compound	symmetry	case	functional	work function [eV]
(110) ordered Ba0.75Sr0.25 surface	Fm-3m	10.3-Å-thick slab	PBE+D3(BJ)	2.44
aluminum antimonide AlSb	-	(110) film, thickness ~9 Å, N replacing the outermost Sb atoms	r²SCAN	4.83